Calculated properties

r2SCAN meta-GGA run on YRh3Sn2 (space group P6mm) finished: spectral width of the indefinite-permittivity range = 0.00 eV, ⟨ε2^inter⟩ (800–2500 nm) = 30
r2SCAN meta-GGA run on Sr2AgGa5 (space group Cmcm) finished: spectral width of the indefinite-permittivity range = 0.00 eV, ⟨ε2^inter⟩ (800–2500 nm) = 43
r2SCAN meta-GGA run on CaPd4AlSn2 (space group R-3m) finished: spectral width of the indefinite-permittivity range = 0.00 eV, ⟨ε2^inter⟩ (800–2500 nm) = 18
r2SCAN meta-GGA run on Pt2Cu3Zn6 (space group P1) finished: spectral width of the indefinite-permittivity range = 0.00 eV, ⟨ε2^inter⟩ (800–2500 nm) = 46
r²SCAN+rVV10 run on Ba5ScS6 (space group C2/m) finished: spectral width of the indefinite-permittivity range = 0.00 eV, ⟨ε2^inter⟩ (800–2500 nm) = 1.3
r2SCAN meta-GGA run on Sr2Pd4Ga3Bi (space group P-4m2) finished: spectral width of the indefinite-permittivity range = 0.00 eV, ⟨ε2^inter⟩ (800–2500 nm) = 44
r2SCAN meta-GGA run on Pt5Cu3 (space group Cmmm) finished: spectral width of the indefinite-permittivity range = 0.00 eV, ⟨ε2^inter⟩ (800–2500 nm) = 59
r²SCAN+rVV10 run on La4SiPSe2 (space group P2/m) finished: spectral width of the indefinite-permittivity range = 0.00 eV, ⟨ε2^inter⟩ (800–2500 nm) = 3.8